DFT results

zinc blende SiC; GFN1-xTB (tight binding); energy relative to the C2 structure -526.3 meV/atom
ordered Hf0.5Ti0.5 (Pm-3m); PW91 (remark: doubtful: it includes the strain energy of another functional's geometry); energy relative to the C2 structure 116.5 meV/atom
SiO2 (I41/amd); BKS (force field); energy relative to the C2 structure -310.7 meV/atom
alpha-cristobalite-like CO2 (P4_12_12); MACE-MPA-0 (machine-learned potential); energy relative to the C2 structure -7.25 meV/atom